Calculated properties

r2SCAN+rVV10 predicts that the band of the Ge-H stretch of GeH bonded to Ge and two Si (one mode per cell) at the reacting site after the step O-H* + SiMe3(NMe2) → O-SiMe3* + HNMe2 on Si0.5Ge0.5(100) with OH on the Si atom and H on the Ge atom of every dimer, alternating sides along the row (1.2 nm² surface cell) (remark: not checked against measurements; one random arrangement of the alloy; the product may have lower forms) has an absolute IR intensity A per cell (E-field perpendicular to the surface) of 26 km/mol.
rev-vdW-DF2 predicts that the band of the antisymmetric Si-C stretch of CH3 bonded to Si (mixed with the rock of CH3 bonded to Si; 2 modes per cell) at the reacting site after the step O-H* + SiMe3(NMe2) → O-SiMe3* + HNMe2 on GaAs(110) slab with a single H adsorbed on every top-layer As and a single OH on every top-layer Ga (1.4 nm² surface cell) (remark: not checked against measurements; the product may have lower forms) has an absolute IR intensity A per cell (E-field perpendicular to the surface) of 0.0 km/mol.